When a surface Ti atom (bonded to 8 Si, and to F of the adsorbate; 0.1 Å above the adsorbate-free surface's top heavy atom) beside intact adsorbed MoF6 on bare C54-TiSi2(001) (coverage 0.64 per nm²) is calculated with PBEsol ΔSCF on r2SCAN+rVV10 geometries (remark: its lab check passed, but had no case like this; the thin slab distorts; the surface is metastable, as it has a lower form; partly dissociated, with a bond stretched by over 18%; its calibration, in a metal, may not carry over; at best metastable, as a reacted form is lower; a bond of the surface opens), the Ti 2p3/2 core-electron binding energy (CEBE) from E_F on a scale anchored to one measured line is 454.17 eV.
When a surface Ti atom (bonded to 3 O, and to O of the adsorbate; 0.6 Å above the adsorbate-free surface's top heavy atom) beside adsorbed atomic O on TiN(111) with a complete O monolayer at the would-be N positions and 1/3 ML of H bound to O (areal coverage of 1.08 per square nanometer) is calculated with PBEsol ΔSCF on r2SCAN+rVV10 geometries (remark: its lab check passed, but had no case like this; an idealized termination; its calibration, in a metal, may not carry over; a bond of the surface opens), the Ti 2p3/2 core-electron binding energy (CEBE) from E_F on a scale anchored to one measured line is 455.94 eV.
When a Ti atom (bonded to 1 O at 1.95 Å and 5 N at 2.01 to 2.33 Å; 2.4 Å from the defect's centre; in the electrode's outer plane) at an O vacancy (2.1 Å into the monoclinic HfO2(010) from the electrode's outer plane) in a stack of monoclinic HfO2(010) between TiN(001) electrodes with 7.5 more O per nm² is calculated with r2SCAN ΔSCF (remark: atoms' shifts narrowly missed their lab check; one small model of the interface; includes a wider rearrangement of the stack), the BE(Ti 2p3/2) from the Fermi level after calibration against a single measured line is 456.09 eV and the Ti 2p binding energy shift with respect to the average peak position within the electrode without the defect is 0.94 eV.